Compound	Symmetry	Functional	Remark	Enthalpy of mixing ΔH<sub>mix</sub> from the P63/mmc end members Hf<sub>3</sub>In and Hf<sub>3</sub>Pb [meV atom⁻¹]
Hf<sub>6</sub>InPb	P-6m2	HSE06 hybrid DFT	doubtful: it includes the strain energy of another functional's geometry	-8.525